- α-cristobalite SiO2(101) surface with 4.9 single silanol groups per nm², band of the Si-O stretch of OH bonded to Si (mixed with the bend of OH bonded to Si; motion of the slab's own bonds; the lower in wavenumber of 2 such; 2 modes per cell) at the reacting site before the step O-SiMe3* + SiH2Cl2 → O-SiH2Cl* + SiMe3Cl (earlier: SiMe3(NMe2) binds at O-H and loses NMe2 as HNMe2), simulation cell of 1.6 nm²: DFT (PBEsol) (remark: such values missed their lab check in r2SCAN+rVV10) intensity-weighted band centre (harmonic) 884 cm⁻¹
- α-Al2O3 (R-3c), Ga on Al's site next to N on O's site, charge -1, C1 symmetry, local vibrational mode: the only one: r2SCAN meta-GGA (remark: its lab check passed, but had no case like this) wave number within the harmonic approximation 948 cm⁻¹, harmonic frequency ω with nitrogen-15 substituted for the defect's nitrogen-14 atom 924 cm⁻¹
- NH2/NH-terminated β-Si3N4(0001) (6.0 NH2 nm⁻², 6.0 NH nm⁻²), band of the antisymmetric Si-N stretch of N bonded to Hf and two Si (one mode per cell) at the reacting site before the step N-H* + N-HfCl3* → (N)2HfCl2* + HCl (earlier: HfCl4 binds at N-H and loses Cl as HCl), simulation cell of 1.5 nm²: r2SCAN+rVV10 (remark: such values missed their lab check in r2SCAN+rVV10) wave number (harmonic) 1045 cm⁻¹, harmonic freq. (deuterated, H → D) 1044 cm⁻¹
- otherwise H-covered Si(001)-2×1, band of the twist of GeH2 bonded to two Ge (one mode per cell) at the reacting site after the step Ge2H6(g) → Ge2H5* + H* (at the two atoms of one dimer (bare Ge and bare Ge)), 2.4 nm² cell: rev-vdW-DF2 (remark: the product may have lower forms) wave number (harmonic) 601 cm⁻¹
- clean Mo(110) surface, band of the C-H stretch of CH bonded to two C and two Mo (the higher in wavenumber of 2 such; one mode per cell) at the reacting site after the step aniline → NHPh* + H* (aniline dissociates at a bond to H), simulation cell of 1.1 nm²: DFT (PBEsol) (remark: such values missed their lab check in r2SCAN+rVV10; the product may have lower forms) wave number (harmonic) 3048 cm⁻¹
- hydroxylated monoclinic HfO2(001), with 7.6 bridging OH per nm², band of the antisymmetric Hf-O stretch of O bonded to three Hf (the 3rd highest in wavenumber of 3 such; one mode per cell) at the reacting site before the step O-H* + (O)2HfCl2* → (O)3HfCl* + HCl (earlier: HfCl4 binds at O-H and loses Cl as HCl, then the grafted group loses Cl as HCl to another O-H; one surface proton had also moved), 1.1 nm² cell: r2SCAN+rVV10 (remark: such values missed their lab check in r2SCAN+rVV10; less sure, as it couples to atoms that were held) wave number (harmonic) 599 cm⁻¹, harmonic freq. (deuterated, H → D) 610 cm⁻¹